With r²SCAN+rVV10, we obtain for a neutral Sb-on-Au antisite in Ni3AuSb8 (R-3) (48-atom cell, from the pure elements) an E_f of 0.80 eV.

With DFT-PBEsol, we obtain for the (110) surface of La5PtZn4 (P4/mmm) (5.2 Å film) (remark: doubtful: the cells may differ in a second way, such as a distortion that only some of them made, so their differences needn't come from the stated change) a surface energy γ of 0.92 J m-2.

Calculations on the (10-11) Y4RuIr2 surface (R-3m) (8.1 Å thick film) with DFT-HSE06 yield an electronic density of states near the Fermi level (within about 0.2 eV) of 0.490 states/eV per atom.

Calculations on the (1 0 0) BaPtNiAl5 surface (Imm2) (8.2 Å thick film) with DFT-PBEsol yield a work function Φ of 3.89 eV.

Calculations on Mg5La2Sc (I4/mmm) with DFT-PBEsol yield an electronic density of states near the Fermi level (within about 0.2 eV) of 0.970 states/eV per atom.

With mBEEF, we obtain for the (010) surface of In2GaP2Sb (Imm2) (18.8 Å film) an ionization potential of 4.97 eV.

Calculations on MoRuRhCo (Pmm2) with DFT-PBEsol yield a volume of 13.0 Å³ per atom.

With SCAN+rVV10, we obtain for Ti2In5 (P4/mbm) an electronic density of states near the Fermi level (within about 0.4 eV) of 0.616 states/eV per atom.

With DFT-PBEsol, we obtain for the (0 0 1) AuSnSb surface (Pbca) (6.6 Å thick film) an electronic density of states near the Fermi level (within about 0.2 eV) of 0.362 states/eV per atom.

Calculations on Ir_Rh (13-fold site) in YSc2Rh3 (P4/mmm) (1/12 substitution) with DFT-PBEsol yield an electronic density of states near the Fermi level (within about 0.4 eV) of 0.439 states/eV per atom.

Calculations on ordered MgGeP1.5Sb0.5 (C2) with DFT-PBEsol (remark: doubtful) yield an ε∞ (isotropic average) of 11.65 and a direction-averaged n(0) of 3.414.

Calculations on Ni_W× in WCoNi2 (I-4m2) (32-atom supercell) with DFT-PBEsol yield an electronic density of states near the Fermi level (within about 0.4 eV) of 1.025 states/eV per atom.

Calculations on the (1 0 0) TaRuCo2 surface (I4/mmm) (9.2 Å thick film) with DFT (LDA) (remark: doubtful: it includes the strain energy of another functional's geometry) yield a surface energy γ of 3.43 J m-2.

Calculations on Mn_Ni in WNiAl2 (Fm-3m) (25% Mn doping) with DFT (LDA) (remark: doubtful) yield a net spin magnetisation per cell of 3.321 Bohr magnetons.

Calculations on Sc2CuAg3 (P4mm) with DFT-HSE06 yield a computed energy band gap of 0.00 eV.

With r²SCAN+D3(BJ), we obtain for Pt4S3Se3Te2 (Cm) an electronic density of states near the Fermi level (within about 0.4 eV) of 0.272 states/eV per atom.